Simulation summary

| Formula | Symmetry | Theory | Result | measured |
|---|---|---|---|---|
| hexagonal CdS(0001)B/cubic InP(111)A junction, lattice match 2 | - | r2SCAN+rVV10 with HSE06 band edges | band offset VBM(CdS) − VBM(InP) -1.20 eV; band offset CBM(CdS) − CBM(InP) -0.395 eV | the interface of CdS with InP: conduction band offset = 0.56 eV (InP's edge is the higher); the interface of InP with CdS: valence band offset = 0.77 eV (in size, (100) face, crystalline CdS on InP(100), photoemission) |
| orthorhombic dicalcium stannate | Pbam, orthorhombic | an estimate of the branch point (r2SCAN) | branch-point energy E<sub>BP</sub> above the valence-band edge 3.03 eV | - |